LAK on r2SCAN geometries run on amorphous InGaZnO4 (cooled at 3 K/ps), In atom (bonded to 5 O at 2.04 to 2.31 Å), defect-free, quenched sample 7 (remark: such values missed their lab check, which had only other elements; a learned potential made the glass) finished: ¹¹⁵In quadrupolar coupling constant C_Q = 289 MHz